Simulation summary

r2SCAN predicts that La4Sn2P [C2/m] has a stiffness coefficient c46 of 6.1 GPa. r2SCAN predicts that Ca7Ag3N2 [Cmmm] has a stiffness coefficient c11 of 90.3 GPa, a stiffness coefficient c12 of 30.3 GPa, a stiffness coefficient c13 of 27.3 GPa, a stiffness coefficient c22 of 69.5 GPa, a stiffness coefficient c23 of 25.3 GPa and a stiffness coefficient c33 of 94.4 GPa. r2SCAN predicts that ScPdZn [Cmcm] has a stiffness coefficient c11 of 187 GPa, a stiffness coefficient c12 of 88.5 GPa, a stiffness coefficient c13 of 93.6 GPa, a stiffness coefficient c22 of 151 GPa, a stiffness coefficient c23 of 78.4 GPa and a stiffness coefficient c33 of 178 GPa. r2SCAN predicts that LaRuGe2 [P21/m] has a stiffness coefficient c11 of 204 GPa, a stiffness coefficient c12 of 73.6 GPa, a stiffness coefficient c13 of 70.9 GPa, a stiffness coefficient c22 of 160 GPa, a stiffness coefficient c23 of 69.3 GPa and a stiffness coefficient c33 of 201 GPa. r2SCAN gives BaBiO2F [P21/m] a stiffness coefficient c11 of 40.9 GPa, a stiffness coefficient c12 of 26.1 GPa, a stiffness coefficient c13 of 24.1 GPa, a stiffness coefficient c22 of 96.5 GPa, a stiffness coefficient c23 of 25.4 GPa and a stiffness coefficient c33 of 61.8 GPa. r2SCAN gives Mg2AlSi2 [P4/mbm] a stiffness coefficient c11 of 131 GPa, a stiffness coefficient c12 of 83.6 GPa, a stiffness coefficient c13 of 37.3 GPa, a stiffness coefficient c33 of 109 GPa, a stiffness coefficient c44 of 13.9 GPa and a stiffness coefficient c66 of 70.8 GPa. r2SCAN predicts that La3Fe2Si4 [C2/m] has a stiffness coefficient c44 of 41.5 GPa, a stiffness coefficient c55 of 39.8 GPa, a stiffness coefficient c66 of 57.8 GPa, a stiffness coefficient c15 of 9.6 GPa, a stiffness coefficient c25 of 0.3 GPa and a stiffness coefficient c35 of 4.1 GPa. r2SCAN predicts that Sc3InO [Imma] has a stiffness coefficient c44 of 67.8 GPa, a stiffness coefficient c55 of 58.6 GPa and a stiffness coefficient c66 of 79.0 GPa. r2SCAN gives La3Pd4Si2 [C2/m] a stiffness coefficient c11 of 102 GPa, a stiffness coefficient c12 of 67.2 GPa, a stiffness coefficient c13 of 66.1 GPa, a stiffness coefficient c22 of 143 GPa, a stiffness coefficient c23 of 68.6 GPa and a stiffness coefficient c33 of 118 GPa. r2SCAN predicts that Sr2Ni2Ir [Immm] has a stiffness coefficient c11 of 191 GPa, a stiffness coefficient c12 of 61.3 GPa, a stiffness coefficient c13 of 31.1 GPa, a stiffness coefficient c22 of 65.6 GPa, a stiffness coefficient c23 of 32.1 GPa and a stiffness coefficient c33 of 106 GPa. r2SCAN+rVV10 predicts that SrSeS2 [C2/c] (remark: elastically unstable) has a stiffness coefficient c44 of -6.5 GPa, a stiffness coefficient c55 of 9.0 GPa, a stiffness coefficient c66 of 8.6 GPa, a stiffness coefficient c15 of -15.1 GPa, a stiffness coefficient c25 of -2.5 GPa and a stiffness coefficient c35 of -10.8 GPa. r2SCAN predicts that CuPdIrS4 [Imma] has a stiffness coefficient c11 of 168 GPa, a stiffness coefficient c12 of 77.0 GPa, a stiffness coefficient c13 of 86.4 GPa, a stiffness coefficient c22 of 191 GPa, a stiffness coefficient c23 of 84.9 GPa and a stiffness coefficient c33 of 169 GPa. r2SCAN+rVV10 gives Ba3SrSb2 [Immm] a stiffness coefficient c44 of 10.0 GPa, a stiffness coefficient c55 of 11.3 GPa and a stiffness coefficient c66 of 22.2 GPa. r2SCAN+rVV10 gives BaTiAs2 [Cmcm] (remark: elastically unstable) a stiffness coefficient c44 of 12.8 GPa, a stiffness coefficient c55 of 34.6 GPa and a stiffness coefficient c66 of -18.1 GPa. r2SCAN+U predicts that SrZnV(PO4)2 [P-1] has a stiffness coefficient c45 of 3.1 GPa, a stiffness coefficient c46 of 0.8 GPa and a stiffness coefficient c56 of 7.2 GPa. r2SCAN gives Tm3FeSi3 [C2/m] a stiffness coefficient c44 of 86.0 GPa, a stiffness coefficient c55 of 59.3 GPa, a stiffness coefficient c66 of 80.3 GPa, a stiffness coefficient c15 of -6.5 GPa, a stiffness coefficient c25 of 0.1 GPa and a stiffness coefficient c35 of 2.6 GPa.